DFT results

With r2SCAN, we obtain for hexagonal ScPd2Al (#194) a net magnetization of 0.00 μB per atom.
With r²SCAN+rVV10, we obtain for trigonal V3SeI7 (#156) a formation enthalpy of -0.71 eV per atom.